Simulation summary

We ran WC on ReO3-type WO$_{3}$ and found that its energy relative to the P4/nmm phase is 22.09 meV per atom.
When WS$_{3}$ (P6/mmm, #191) is calculated with SCAN (remark: doubtful: it includes the strain energy of another functional's geometry), the energy relative to the P4/nmm phase is 55.56 meV per atom.
We ran EAM (force field) on L11 NiCu and found that its energy relative to the P4/nmm phase is -41.24 meV per atom.
When ordered PbS$_{0.5}$Se$_{0.5}$ (P4mm, #99) is calculated with PBEsol (remark: doubtful: it includes the strain energy of another functional's geometry), the energy relative to the P4/nmm phase is 3.07 meV per atom.
We ran MACE-MPA-0 (machine-learned potential) on CsCl-type InBi and found that its energy relative to the P4/nmm phase is 68.67 meV per atom.
When SnO (P6$_{3}$mc, #186) is calculated with r2SCAN (remark: doubtful: it includes the strain energy of another functional's geometry), the energy relative to the P4/nmm phase is 568.4 meV per atom.
We ran PBEsol on rhombohedral YOF (initial space group R-3m) and found that its energy relative to the P4/nmm phase is -11.97 meV per atom.